Simulation summary

## vacuum-separated Hf0.5Zr0.5O2 (101) slab containing 10 cation planes and constructed from the tetragonal structure (space group P42/nmc), indexed on a 3.6 × 3.6 × 5.2 Å cell, Hf and Zr in alternate planes, bare
r2SCAN+rVV10 results
remark: not checked against measurements
γ_surf (mean of both faces): 1.51 J/m²
total energy relative to the bulk m-phase (P21/c): 307.1 meV per cation
bulk energy of the parent phase with respect to monoclinic P21/c bulk: 94.9 meV per cation
absolute value of the vacuum-level discontinuity across the film: 0.02 eV

## slab model of the orthorhombic Pca21 HfO2 (011) surface (free-standing, 8 cation layers), polar axis c, with 1 × (O replaced by N on the positive face and H⁺ added on the negative face) per 37 Å² cell
LDA on r2SCAN+rVV10 geometries results
remark: not checked against measurements
γ_surf (mean of both faces, relative to the crystal and free NH3 and H2O at 0 K): 2.02 J/m²
ΔE vs. bulk m-phase (P21/c) and free NH3 and H2O at 0 K: 634.8 meV per cation
bulk energy of the parent phase with respect to monoclinic P21/c bulk: 48.6 meV per cation

## free-standing ZrO2 slab (parent phase: cubic Fm-3m, orientation: (110), cation layers: 7), bare, held to its symmetry
r2SCAN on r2SCAN+rVV10 geometries results
remark: not checked against measurements; keeps its phase only while its symmetry is held
γ_surf (mean of both faces): 1.54 J/m²
total energy relative to the bulk m-phase (P21/c): 669.0 meV per cation
absolute value of the vacuum-level discontinuity across the film: 0.00 eV